Calculated properties

Crystal & Symmetry & Method & net magnetization [Bohr magnetons per atom] \\
\hline
ScAuZn4 & I-4m2 & DFT-r2SCAN & 0.00 \\
V$_{3}$GeC & Cmcm & DFT-PBEsol & 0.00 \\